Computed values

Calculations on K₃TeO₃F₃ (R3) with r²SCAN yield a calculated band gap Eg of 3.48 eV.

Calculations on HfTiGe (P6̄2m) with PET-MAD-S 1.6 (machine-learned potential) (remark: without LO-TO splitting) yield a top zone-centre optical mode of 301 cm-1.